We ran MACE-MPA-0 (machine-learned potential) on SrCa2Ga2 (P4/mbm) (remark: doubtful: it relaxed to a cell whose proportions differ from the given one's by over 8%) and found that its C44 is 18.90 GPa, its Poisson's ratio (Hill) is 0.254, its longitudinal wave speed c$_L$ in a polycrystal is 3.877 km s⁻¹, its transverse acoustic velocity v$_T$ in polycrystalline form is 2.227 km s⁻¹ and its elastic Debye temperature θ$_D$ is 236.9 K.
We ran LDA on the (100) surface of Sr2Cu2ZnO2Se2 (I4/mmm) (6.0 Å film) and found that its E$_{vac}$ − E$_{VBM}$ is 3.5 eV.